{"formula": "Ca2PdZn3Al4", "sg": "P-4m2, no. 115", "case": "neutral vacancy on the Ca sublattice (VCa), relative to the pure elements, supercell of 30 atoms", "xc": "DFT-PBEsol", "remark": "doubtful", "formation energy [eV]": 3.22}
{"formula": "LaZn4", "sg": "Cmcm, no. 63", "case": "neutral vacancy on the Zn sublattice (VZn) (site 3 of 3), Zn-rich limit, 30-atom supercell", "xc": "BEEF-vdW", "remark": "doubtful: it includes the strain energy of another functional's geometry", "formation energy [eV]": 1.02}
{"formula": "Ta2NbRu2Cu", "case": "(110) film, about 8 Å thick, with Co for the outermost Ru", "xc": "DFT-r2SCAN", "density of states within about 0.2 eV of the Fermi level [states/eV per atom]": 0.785}
{"formula": "Cu2Sb2Se5", "sg": "C2/m", "case": "sheet, 1 layer", "xc": "r2SCAN+D3(BJ)", "work function [eV]": 5.55}